{"formula": "Sr₂Ir₄GeSb₃", "sg": "P4̄m2, tetragonal", "case": "V_Sb× defect (4-fold site), supercell size: 30 atoms, reference: pure elements", "xc": "HSE06", "remark": "doubtful: it includes the strain energy of another functional's geometry", "formation energy [eV]": 2.18}
{"formula": "TiTa₃Mo₄", "sg": "P4/mmm, tetragonal", "case": "Mo_Ti× defect, supercell size: 32 atoms, reference: pure elements", "xc": "MACE-MPA-0 (machine-learned potential)", "formation energy [eV]": -0.20}
{"formula": "Ti₂Fe₂IrRhAl₂", "sg": "P4̄m2, tetragonal", "case": "Ir_Al× defect, supercell size: 32 atoms, reference: pure elements", "xc": "SevenNet-l3i5 (machine-learned potential)", "formation energy [eV]": 1.56}
{"formula": "In2TeSe", "sg": "P3m1", "case": "neutral Se vacancy (site 1 of 2), 32-atom cell, from the pure elements", "xc": "HSE06+D3(BJ)", "remark": "doubtful: it includes the strain energy of another functional's geometry", "formation energy [eV]": 3.29}
{"formula": "SrLaAgSe3", "sg": "Cmcm", "case": "neutral Se vacancy (5-fold site), 36-atom cell, from the pure elements", "xc": "revTPSS", "remark": "doubtful: it includes the strain energy of another functional's geometry", "formation energy [eV]": 3.41}
{"formula": "Ba₂GeO₂Te₂", "sg": "P2₁/m, monoclinic", "case": "V_Ge× defect, supercell size: 28 atoms, reference: pure elements", "xc": "r2SCAN", "formation energy [eV]": 4.71}
{"formula": "SnGe2SiSe8", "sg": "P-4", "case": "neutral Sn-on-Si antisite, 48-atom cell, from the pure elements", "xc": "r2SCAN", "formation energy [eV]": 0.37}
{"formula": "Ga₅AlN₆", "sg": "Pm, monoclinic", "case": "V_Ga× defect (site 1 of 5), supercell size: 24 atoms, reference: pure elements", "xc": "r2SCAN", "formation energy [eV]": 7.19}
{"formula": "Ga₄Al₂P₃As₃", "sg": "Pm, monoclinic", "case": "Pᵢ× defect, supercell size: 24 atoms, reference: pure elements", "xc": "PBEsol", "formation energy [eV]": 2.85}
{"formula": "CaLaCo₄", "sg": "F4̄3m, cubic", "case": "Ca_La× defect, supercell size: 24 atoms, reference: pure elements", "xc": "r²SCAN-L", "remark": "doubtful: it includes the strain energy of another functional's geometry", "formation energy [eV]": 0.22}
{"formula": "CrPdAu2", "sg": "P4/mmm", "case": "neutral Pd vacancy, 32-atom cell, from the pure elements", "xc": "MS-PBEl", "remark": "doubtful: it includes the strain energy of another functional's geometry", "formation energy [eV]": 1.36}
{"formula": "ordered YSc₁.₅Ga₀.₅N₃", "sg": "C2/m, monoclinic", "case": "Oᵢ× defect, supercell size: 36 atoms, reference: pure elements", "xc": "r²SCAN+D3(BJ)", "remark": "doubtful: it includes the strain energy of another functional's geometry", "formation energy [eV]": -0.81}